MoO3 in Ama2
functional: r²SCAN+rVV10
net magnetization: 0.0 μB per atom

trirutile-type magnesium bismuthate
functional: r2SCAN
net magnetization: 0.0 μB per atom

Ba3Cd2Zn4O9 in C2/m
functional: LDA
net magnetization: 0.0 μB per atom

GdLu2Cd3 in Cmmm
functional: r2SCAN
net magnetization: 1.3 μB per atom

PdCdSb in F-43m
functional: PBE
net magnetization: 0.0 μB per atom

HgUO4 in Cmmm
functional: r²SCAN+rVV10
net magnetization: 0.0 μB per atom

1T-NiTe2 in P-3m1
functional: PBE
net magnetization: 0.0 μB per atom

BaBe2O3 in Fddd
functional: r²SCAN+rVV10
net magnetization: 0.0 μB per atom

AgTe2I in P21/c
functional: r²SCAN+rVV10
net magnetization: 0.0 μB per atom

diyttrium trisulfide in Pnma
functional: r²SCAN+rVV10
net magnetization: 0.0 μB per atom

Na3Y2Th in P-3m1
functional: r2SCAN
net magnetization: 0.0 μB per atom

CsBaF3 in Pnma
functional: r²SCAN+rVV10
net magnetization: 0.0 μB per atom